Simulation summary

Crystal  Space group  Case  Functional  Remark  Magnetic moment [μB/atom]  experiment
Pt4Ni5  C2/m, monoclinic  FM state  DFT-PBEsol  -  0.51  -
Au2Mn  I4/mmm, tetragonal  -  DFT-HSE06  -  1.45  saturation moment per atom = 1.16 μB (tetragonal, in a saturating field, field-induced ferromagnetic state, extrapolated to infinite field and 0 K, magnetization)
Co4PdCu  P-6, hexagonal  uniaxial strain ε = -0.8% along [11-20]  DFT-PBEsol  -  1.19  -
VMn2Si  P4/mmm, tetragonal  biaxial ε∥ = -1.5%, (001) plane  PBEsol+SOC  -  0.17  -
Fe4IrRhSi2  P-4m2  -  DFT-PBEsol  -  1.18  -
Mn2Ge  P6_3/mmc, hexagonal  uniaxial strain ε = -3% along [0001]  DFT (LDA)  -  0.92  -
TiIrCo4  F-43m, cubic  uniaxial strain ∥ [001]: +2.4%, transverse dimensions constant  MS-B86bl  doubtful  1.04  -
Li3NpSe4  Fmmm, orthorhombic  -  DFT-r2SCAN  -  0.25  -
Ba2CaRuSe6  I4/m, tetragonal  biaxial ε∥ = +1.2%, (001) plane  DFT-r2SCAN  -  0.00  -
L10 MnNi  -  -  DFT-r2SCAN  -  0.00  -
NbCo3NiAg  R3m, rhombohedral  -  DFT (LDA)  -  0.39  -
W2Fe3Si  P63/mmc  spins parallel  rMS-RPBEl  -  0.85  -
Mo4ReS9Te  Cm, monoclinic  biaxial ε∥ = -2.4%, (001) plane  mBEEF  -  0.04  -
Tl2RhF6  Fm-3m, cubic  uniaxial strain ε = -2% along [110]  DFT-HSE06  -  0.11  -
Co5PdAl6  Cmmm  +1.5% uniaxial strain along [010], other dimensions held  DFT-PBEsol  -  0.11  -
CsCl-type CoFe  -  uniaxial strain ε = +1.6% along [001]  DFT-PBEsol  -  2.24  unstrained CoFe (Pm-3m): saturation moment per atom = 2.5 μB (0 K)
HfZrTi2V2Ru2  P-4m2, tetragonal  -  DFT (LDA)  -  0.00  -
Pt2PdMn3  P3m1, trigonal  FM state  DFT-r2SCAN  -  2.08  -
VCo6Ge  P4/mmm, tetragonal  -  DFT-PBEsol  -  0.57  -
SnB2VO6  R-3, rhombohedral  uniaxial strain ε = -2.4% along [0001]  LDA+U  -  0.10  -
SrFeSb2O6  R3, rhombohedral  -  PBEsol+SOC  -  0.40  -
RuF2I2  Cmmm, orthorhombic  -  DFT-HSE06  not the ground state  0.40  -
ReNiSn  P-43m, cubic  under 10 GPa pressure  MS0  -  0.11  -
Fe3SnCd2  P4/mmm  -  DFT (LDA)  doubtful: it relaxed to a cell whose proportions differ from the given one's by over 8%  0.89  -
TiAlO3  Pnma  +4.5% biaxial strain in the (001) plane  BEEF-vdW  -  0.20  -
Zr2CrIr2CuGa2  P-4m2, tetragonal  -  DFT-r2SCAN  -  0.38  -
BaFeSbO6  P312, trigonal  ferromagnetic (0001) planes stacked antiferromagnetically  DFT-HSE06  -  0.00  -
Mo3Fe2  P4/mmm, tetragonal  -  BLYP  -  0.73  -
IrNiPd4  Amm2, orthorhombic  biaxial ε∥ = +0.75%, (001) plane  DFT-r2SCAN  -  0.49  -
Ba2FeIr4Ge3  P-4m2, tetragonal  -  DFT-r2SCAN  -  0.40  -
Sc6CoNi  Pmmm, orthorhombic  uniaxial strain ε = -1.2% along [010]  DFT-PBEsol  -  0.06  -
Ca2NiO4  I4/mmm, tetragonal  FM state  DFT-r2SCAN  -  0.05  -